Simulation summary

1. TiMo$_2$Ni$_9$ in R3m, -1% [0001] uniaxial strain: PBE computed band gap 0.0 eV
2. BaCaHf2O6 in P4/mmm, at 5 GPa: revPBE (remark: doubtful) hole mass (harmonic mean over directions) 1.270 m_e
3. Cd$_2$MgS$_3$ in P3m1: PBE0@PBE computed band gap 3.3 eV
4. Ga$_5$AlN$_6$ in Cm, -3.6% [010] uniaxial strain: SevenNet-l3i5 (machine-learned potential) volume 11 Å³/atom
5. MgZn$_5$S$_6$ in P3m1, keeping the CdZn$_5$S$_6$ lattice: PBEsol mean distance to the nearest neighbour 2.339 Å, mean distance from the Mg site to its 4 nearest neighbours 2.416 Å
6. wurtzite gallium nitride in P6$_3$mc, +1% equibiaxial strain in (0001): PBEsol strain normal to the (0001) plane -0.476 %
7. AgGaSSe, nanosheet, keeping the InGaSSe lattice: PBE density of states within about 0.2 eV of the Fermi level 0.625 states/eV per atom
8. ordered ZnSe$_{0.75}$S$_{0.25}$ in Pm$\bar{3}$m: PBE density 5.914 g/cm³, mean distance to the nearest neighbour 2.650 Å, lattice constant a 5.301 Å, mean distance from the Zn site to its 6 nearest neighbours 2.650 Å
9. Ca$_4$ZnO$_5$ in R$\bar{3}$m: SevenNet-l3i5 (machine-learned potential) bulk modulus 111 GPa
10. KSnO$_3$ in P4mm: PBE (remark: doubtful: the average over energy may be far from the value at the Fermi level itself, and can even change the other way) density of states within about 0.2 eV of the Fermi level 0.987 states/eV per atom
11. ZrPtS4 in P2/m, -1.5% uniaxial strain along [010]: PBE+D3(BJ) computed band gap 0.6 eV
12. ordered In$_{1.5}$Ga$_{0.5}$O$_3$ in R3, biaxially strained by +3% in the (0001) plane, cell otherwise fixed: PBE0@PBE computed smallest direct gap 2.951 eV